First-principles data

Task: estimate the PBEsol result for MoNbIr2O8 [Pm] (remark: doubtful: the run may have ended in a false, metastable or unconverged electronic or spin state).
Answer: near-Fermi-level density of states (DOS, window half-width ≈ 0.4 eV) 0.602 states/eV per atom and maximum atom-resolved spin moment 0.002 μB

Q: What does MACE-MPA-0 (machine-learned potential) give for Ti2PbSrO6 [Fm-3m]?
A: The formation enthalpy is -2.88 eV per atom.